Within PET-OMat-S (machine-learned potential), Bi_Ge in Ge2SnTe4 (space group P-1) (1/10 substitution) is found to have a substitution energy of -0.30 eV.
Within SevenNet-l3i5 (machine-learned potential), Ir substituting for Nb (6-fold site) in Ba5Nb4O15 (space group P-3m1) (1 in 4) is found to have a substitution energy of 7.18 eV.
Fe2Co2Pd4AsP3 (space group Fmm2) was studied in OFR2, where its density of states within about 0.4 eV of the Fermi level equals 0.638 states/eV per atom.
Within GGA-PBEsol, Pd6Ge2S (10-10) (space group P-62m) (6.0-Å-thick slab) is found to have a density of states within about 0.2 eV of the Fermi level of 0.319 states/eV per atom.